First-principles data

triclinic As8Mo2NbTa (space group P1) / r2SCAN / volume 17.6 Å³ per atom
Sr4SSe3 (space group R-3m), I substituting for S, 1 in 4 / PBE / calculated widest gap near the Fermi level 2.188 eV / calculated gap between filled and empty levels 0.000 eV
monoclinic As6Ga5In (space group Pm), Sn_{As} defect (site 3 of 6), with 8.33% tin / HSEsol / calculated gap between filled and empty levels 0.000 eV
trigonal SSe7W4 (space group P3m1) / PBE / calculated widest gap near the Fermi level 0.840 eV / calculated gap between filled and empty levels 0.840 eV